Calculations on a substitutional W impurity at the Zr site (W(Zr)) in monoclinic zirconium oxide (P21/c) (charge +1, spin 1/2, about C1 symmetry, nucleus: Zr with 7 O at 2.05 to 2.27 Å, 3.44 Å from the atom with the most spin) with PBEsol on HSE06 geometries (remark: hardly checked against measurements for such a metal; the isotropic part is numerically unsure by about 3 MHz; the isotropic part lacks core polarization) yield an isotropic ⁹¹Zr hyperfine coupling a of -18.2 MHz.